Simulation summary

[r2SCAN] Au7Ga2 (No. 189): mean Bader charge on gold atoms = -0.21 e, mean Bader charge on gallium atoms = 0.73 e
[r2SCAN] YMn2GeN (No. 63): N NQCC (absolute value) = 0.981 MHz, position of the highest-frequency peak in the nitrogen NQR spectrum = 0.806 MHz
[r2SCAN shifted to the HSE06 gap] double perovskite LiBa2IO6: static refractive index n(0) = 1.88, high-frequency dielectric constant = 3.53, real refractive index (589 nm) = 1.91, constringence = 47, E_onset (direct absorption, α = 1/μm) = 4.94 eV, theoretical excess of the optical onset over the energy gap = 0.73 eV
[r2SCAN] LiSrPdF6 (No. 5): electron effective mass m* = 11.00 m0
[r2SCAN+rVV10] CsAgAsSe3 (C2/m): mean Bader charge on cesium atoms = 0.80 e, mean Bader charge on silver atoms = 0.25 e, mean Bader charge on arsenic atoms = 0.51 e, mean Bader charge on selenium atoms = -0.52 e
[r2SCAN + SOC] La2InRhO6 (No. 14): valence-band spin splitting = 0.00 meV, linear-in-k valence-band spin-splitting parameter = 0.00 eV Å, spin splitting of the conduction band = 0.00 meV, coefficient α of the linear-in-k spin splitting in the conduction band = 0.00 eV Å
[r2SCAN + SOC] Ba2Mg2GeSi (No. 187): VB split-off energy = 0.13 eV, valence-band spin splitting = 0.00 meV, spin splitting of the conduction band = 0.00 meV, coefficient α of the linear-in-k spin splitting in the conduction band = 0.08 eV Å
[r2SCAN] Sc6Ru5Pd (No. 71): plasma frequency = 5.69 eV, Fermi-surface rms average of vF = 6.29 ×10⁵ m/s, product of electrical resistivity ρ and carrier mean free path λ = 10.1 ×10⁻¹⁶ Ω m², lowest Drude plasma frequency = 5.09 eV, highest plasma frequency ωp in any direction = 6.39 eV, figure of merit ρλ along the optimal transport axis = 8.30 ×10⁻¹⁶ Ω m²
[HSE06] Ra2MgWO6 (No. 225): theoretical smallest valence-to-conduction band separation at the same k-point = 4.39 eV, theoretical SOC-corrected band gap = 4.29 eV, theoretical spin-orbit-corrected direct band-gap energy = 4.37 eV
[r2SCAN+rVV10] CsZnCl3 (No. 12): average Bader volume per Cs atom = 37.4 Å³, average Bader volume per Zn atom = 12.5 Å³, average Bader volume per Cl atom = 33.1 Å³
[r2SCAN+U] KUGeO5 (C2/c): formation energy from the elements = -2.71 eV/atom
[r2SCAN+rVV10] C8H9Cl2NO4 (P-1): C11 = 36.6 GPa, C12 = 13.7 GPa, C13 = 15.4 GPa, C22 = 18.2 GPa, C23 = 7.6 GPa, C33 = 25.9 GPa